First-principles data

Task: estimate the PBE0-D3(BJ)//ωB97X-D3(BJ) result for the gas-phase dissociative ionization e⁻ + SnH2(thf) → SnH2⁺ (as loosely held pieces) + THF + 2 e⁻ (thf: tetrahydrofuran) (remark: not checked against measurements).
Answer: thermochemical threshold E_th(0 K) 8.44 eV

Task: estimate the B2GP-PLYP-D3(BJ)//ωB97X-D3(BJ) result for the gas-phase dissociative electron attachment e⁻ + MoCpF2 → MoF2⁻ + Cp (remark: not checked against measurements; a ground state's spin is unsure).
Answer: thermochemical threshold E_th(0 K) 2.33 eV

Task: estimate the CCSD(T)//ωB97X-D3(BJ) result for the gas-phase dissociative electron attachment e⁻ + ZnMe(NEtMe) → Zn(NEtMe)⁻ + CH3 (remark: not checked against measurements).
Answer: thermochemical threshold E_th(0 K) 1.97 eV

Q: What does ωB97M-V//ωB97X-D3(BJ) give for the gas-phase EI fragmentation pathway CI3 + e⁻ → CI2 + I⁺ + 2e⁻ (remark: not checked against measurements)?
A: The thermochemical threshold E_th(0 K) is 12.20 eV.

Q: What does PBE0-D3(BJ)//ωB97X-D3(BJ) give for dissociative electron ionisation of an isolated SeCl(SH) molecule into SeCl⁺, neutral SH and 2 outgoing electrons (remark: not checked against measurements)?
A: The thermochemical threshold E_th(0 K) is 11.72 eV.

Q: What does B2GP-PLYP-D3(BJ)//ωB97X-D3(BJ) give for BFI⁺ formation from gas-phase BF2I (e⁻ + BF2I → BFI⁺ + F + 2e⁻) (remark: not checked against measurements)?
A: The thermochemical threshold E_th(0 K) is 14.41 eV.

Task: estimate the PBE0-D3(BJ)//ωB97X-D3(BJ) result for dissociative electron capture by gaseous W(C6H6)(CO)2 to form the W(CO)2⁻ anion and neutral C6H6 (remark: not checked against measurements).
Answer: thermochemical threshold E_th(0 K) 1.90 eV

Task: estimate the CCSD(T)//ωB97X-D3(BJ) result for the gas-phase negative-ion formation process BeS + e⁻ → S⁻ + Be (remark: not checked against measurements).
Answer: thermochemical threshold E_th(0 K) 1.14 eV